Simulation summary

Within HSE, W<sub>3</sub>Ga in Pm-3n (remark: doubtful: it includes the strain energy of another functional's geometry) is found to have an energy of formation of 0.06 eV per atom.
Within r²SCAN, Mg<sub>2</sub>SnGe<sub>2</sub>O<sub>8</sub> in C2/m is found to have an energy of formation of -2.15 eV per atom.
BaSrCa<sub>2</sub>Li in P4/mmm was studied in HSE (remark: doubtful: it includes the strain energy of another functional's geometry), where its energy of formation equals 0.11 eV per atom.
Within rev-vdW-DF2, La<sub>2</sub>H<sub>2</sub>Te<sub>2</sub>SeS in Pm is found to have an energy of formation of -1.08 eV per atom.
Within HSE, CaRhSn3 in I4mm (remark: doubtful: it includes the strain energy of another functional's geometry) is found to have an energy of formation of -0.55 eV per atom.
CdIrZn<sub>2</sub> in I-4m2 was studied in PET-OMat-S (machine-learned potential), where its energy of formation equals -0.06 eV per atom.
Within PET-OMAD-S (machine-learned potential), TiTa<sub>3</sub>N<sub>4</sub> in P-6m2 is found to have an energy of formation of -1.32 eV per atom.
V2MoAl in P42/mmc was studied in DFT-LDA, where its energy of formation equals -0.17 eV per atom.
Within MACE-MPA-0 (machine-learned potential), W<sub>4</sub>C<sub>3</sub> in I4/mmm is found to have an energy of formation of 0.11 eV per atom.
Cu<sub>3</sub>TiS<sub>2</sub>Te<sub>2</sub> in Cmm2 was studied in r²SCAN, where its energy of formation equals -0.59 eV per atom.
Co<sub>2</sub>Ni<sub>2</sub>AsP in Imma was studied in vdW-DF2, where its energy of formation equals -0.18 eV per atom.
CdPbP<sub>2</sub> in I-42d was studied in r²SCAN, where its energy of formation equals 0.00 eV per atom.
MoVSe<sub>4</sub> in P-6m2 was studied in GGA-PBEsol (remark: doubtful: it includes the strain energy of another functional's geometry), where its energy of formation equals -0.69 eV per atom.
Mg<sub>2</sub>TeSe in P4/nmm (2 + 2 superlattice) was studied in MS-PBEl, where its energy of formation equals -1.04 eV per atom.
Within GGA-PBEsol, chromium trifluoride (CrF<sub>3</sub>) in R-3c is found to have an energy of formation of -2.61 eV per atom. Measurements on CrF3 (R-3c) find a formation enthalpy of -1174 kJ/mol (298 K).
Within PET-OMat-S (machine-learned potential), Ti3NbCu2Al6 in R3m is found to have an energy of formation of -0.39 eV per atom.
Within GGA-PBEsol, Y<sub>4</sub>Zr<sub>3</sub>ScP<sub>4</sub> in C2/m is found to have an energy of formation of -1.15 eV per atom.
Within SCAN, CaAgN in P4<sub>2</sub>/mmc (remark: doubtful: it includes the strain energy of another functional's geometry) is found to have an energy of formation of -0.37 eV per atom.
Within GGA-PBEsol, K<sub>2</sub>CdSiS<sub>4</sub> in C2 (remark: doubtful: it relaxed to a cell whose proportions differ from the given one's by over 8%) is found to have an energy of formation of -1.00 eV per atom.
Within rVV10, Ag2BrICl2 in P1 is found to have an energy of formation of -0.52 eV per atom.
InNiSb in F-43m was studied in HSE (remark: doubtful: it includes the strain energy of another functional's geometry), where its energy of formation equals -0.25 eV per atom.
YAuAgAl in F-43m was studied in r2SCAN-L, where its energy of formation equals -0.49 eV per atom.
LuIrSi<sub>3</sub> in I4mm was studied in HSE, where its energy of formation equals -0.80 eV per atom.
Lu<sub>2</sub>NSeF in C2/m was studied in GGA-PBEsol, where its energy of formation equals -2.36 eV per atom.